Calculated properties

At the transition-state theory on rev-vdW-DF2//r2SCAN+rVV10 level, tetrakis(dimethylamido)hafnium adsorbed on a full inhibitor layer of aniline (bound by aniline + OH* → C6H6N* + H2O; 4.6 per nm²) on hydroxylated monoclinic HfO2(-111) slab with a terminal OH density of 2.3 nm⁻² and a bridging OH density of 2.3 nm⁻² (1.31 nm² cell, gas at 10 Pa) (remark: not checked against measurements; with estimated vibrations) shows a log10 of the equilibrium fractional coverage by the intact molecule, ignoring reactions (250 °C) of -10.8.
At the rev-vdW-DF2//r2SCAN+rVV10 level, the reaction [C8H17O3P]H* + Ru(EtCp)2 → [C8H17O3P]Ru(EtCp)* + EtCpH (Ru(EtCp)2 = bis(ethylcyclopentadienyl)ruthenium) at a full inhibitor layer of octylphosphonic acid (bound by OctPO3H2 + NH2* → PC8H18O3* + NH3; 4.3 per nm²), less one molecule per cell, on amorphous Si3N4 surface with 4.3 NH2 nm⁻² and 4.3 NH nm⁻² (1.16 nm² cell) (remark: not checked against measurements; from a constrained structure, not a true saddle; its edge-sharing tetrahedra may be unusually reactive; one patch of a glass that a learned potential made; the reference layer relaxed to a lower form; the slab has a lower form) shows a transition-state energy (relative to the separated reactants) of 1.39 eV and an activation barrier (from the adsorbed state) of 1.94 eV.